DFT results

compound, space group, system, method, remark, result
TaC, P-6m2, on the lattice of TaN, DFT-LDA, -, electronic density of states near the Fermi level (within about 0.2 eV) 0.685 states/eV per atom; avg. Fermi velocity v_F 4.309 10⁵ m/s
CuIr3Ni2, P3m1, -, RPBE, -, electronic density of states near the Fermi level (within about 0.2 eV) 1.327 states/eV per atom; degree of spin polarisation around E_F -22.20 %; largest single-site spin moment (m_max) 0.804 Bohr magnetons
TiTaC2, "Pmmn, #59", sheared by +1.5% between the [001] and [100] axes, WC, -, electronic density of states near the Fermi level (within about 0.2 eV) 0.305 states/eV per atom
AlPNAs, P-6m2, on the lattice of AlBNAs, PBE+D3(BJ), -, electronic density of states near the Fermi level (within about 0.2 eV) 0.211 states/eV per atom; avg. Fermi velocity v_F 12.27 10⁵ m/s
IrAgGa6, "P-6m2, #187", under 4 GPa pressure, SCAN, -, electronic density of states near the Fermi level (within about 0.2 eV) 0.346 states/eV per atom
Li2AuAs, "Fm-3m, #225", -, r2SCAN+D3(BJ), -, electronic density of states near the Fermi level (within about 0.2 eV) 0.288 states/eV per atom; avg. Fermi velocity v_F 8.988 10⁵ m/s
Ga2NP, "P-6m2, #187", -, optB88-vdW, doubtful, electronic density of states near the Fermi level (within about 0.2 eV) 0.103 states/eV per atom
SnSi3Ge4, Cm, "+1.5% biaxial strain in the (100) plane, other dimensions held", GFN1-xTB (tight binding), -, electronic density of states near the Fermi level (within about 0.2 eV) 0.062 states/eV per atom
BaNi2Ge2, I4/mmm, -, GGA-PBEsol, -, electronic density of states near the Fermi level (within about 0.2 eV) 0.628 states/eV per atom
GaAl2, "P-3m1, #164", -, DFT-LDA, -, electronic density of states near the Fermi level (within about 0.2 eV) 0.387 states/eV per atom
Zr5C2N3, R-3m, -, rVV10, -, electronic density of states near the Fermi level (within about 0.2 eV) 0.254 states/eV per atom
Pt2GeSi, "P2_1/m, #11", +3% biaxial strain parallel to (010), GGA-PBEsol, -, electronic density of states near the Fermi level (within about 0.2 eV) 0.275 states/eV per atom; E_strained − E_unstrained 17.49 meV atom⁻¹; half-trace of the in-plane stress tensor (compression negative) 5.416 GPa